Calculated properties

Au5Zn in P-62m, -1% uniaxial strain along [0001] by TM -> density of states N(E) averaged over approximately E$_{F}$ ± 0.2 eV 0.278 states/eV per atom
rhombohedral AgF$_{6}$Pt in R-3 by LDA -> density of states N(E) averaged over approximately E$_{F}$ ± 0.2 eV 0.863 states/eV per atom
orthorhombic PdSi$_{2}$Zr$_{2}$ in Immm, +3% strain along the [010] axis, no transverse cell relaxation by r²SCAN -> density of states N(E) averaged over approximately E$_{F}$ ± 0.2 eV 0.584 states/eV per atom, strain energy per atom 12.20 meV/atom, uniaxial stress (+ tensile, − compressive) 7.407 GPa
tetragonal AlFeMn in I4mm by r2SCAN-L -> density of states N(E) averaged over approximately E$_{F}$ ± 0.2 eV 0.792 states/eV per atom, Fermi velocity averaged over the Fermi surface 2.319 10⁵ m/s, spin polarization around the Fermi energy -12.58 %, largest single-site spin moment (m$_{max}$) 1.205 μB
tetragonal Co$_{7}$Ni in I4/mmm by PBEsol (remark: doubtful: it relaxed to a cell whose proportions differ from the given one's by over 8%) -> density of states N(E) averaged over approximately E$_{F}$ ± 0.2 eV 1.350 states/eV per atom, spin polarization around the Fermi energy -77.99 %, largest single-site spin moment (m$_{max}$) 1.733 μB
LiO in Fm-3m by TM -> density of states N(E) averaged over approximately E$_{F}$ ± 0.2 eV 1.246 states/eV per atom, Fermi velocity averaged over the Fermi surface 2.501 10⁵ m/s, total energy with respect to the P63/mmc structure 509.1 meV/atom
hexagonal Ag$_{6}$GaZn in P-6m2, at 6 GPa by BLYP (remark: doubtful: the k-mesh, or the interpolation on it, may be too coarse) -> density of states N(E) averaged over approximately E$_{F}$ ± 0.2 eV 0.279 states/eV per atom
tetragonal Se$_{3}$SiYb$_{4}$ in I4/mmm by r²SCAN -> density of states N(E) averaged over approximately E$_{F}$ ± 0.2 eV 0.731 states/eV per atom